bare Ir(111) slab, Cl atom (bonded to 2 Ir of the surface) of the adsorbed product of the step MoCl4* → MoCl3* + Cl* (earlier: MoCl5 dissociates at its bond to Cl), surface coverage 0.98 nm⁻² by r²SCAN+rVV10 (remark: the product may have lower forms) -> shortest Cl(adsorbate)–Ir(surface) bond length 2.44 Å, max. Cl-Ir bond length (adsorbate-substrate) 2.45 Å, height relative to the topmost heavy atom of the surface before adsorption 2.1 Å